Computed values

compound & symmetry & functional & E$_{form}$ [eV per atom] \\
\hline
iron copper silicide Fe$_{7}$Cu$_{4}$Si$_{3}$ & Cmmm, orthorhombic & r²SCAN & -0.1 \\
CdYPSe & P3m1, trigonal & r2SCAN+rVV10 & -1.3 \\
Hf2N9NaSc6 & R3m & r²SCAN & -2.0 \\
SrCaBe(SO4)F4 & I-4m2 & r2SCAN+rVV10 & -3.2 \\
rubidium aluminum hafnium nitride RbAl$_{2}$Hf$_{2}$N$_{5}$ & P-3m1, trigonal & r2SCAN+rVV10 & -1.5 \\
Ta$_{3}$In$_{2}$HS$_{6}$ & P-3c1, trigonal & r2SCAN+rVV10 & -1.0 \\
Zn$_{3}$CdAs$_{4}$O$_{14}$ & P2$_{1}$, monoclinic & r²SCAN & -1.5 \\
ZrSiP & P4/nmm, tetragonal & r²SCAN & -0.9 \\
Ru2GaAlGe & I41/amd & r2SCAN-L & -0.4 \\
Ba$_{2}$Zr$_{2}$Al$_{7}$Pb intermetallic & P-3m1, trigonal & r²SCAN & -0.4 \\
CaSn3O7 & P-1 & r²SCAN & -2.1 \\
TiV$_{4}$W$_{8}$Hg$_{2}$ intermetallic & P2$_{1}$/m, monoclinic & r²SCAN & -0.1 \\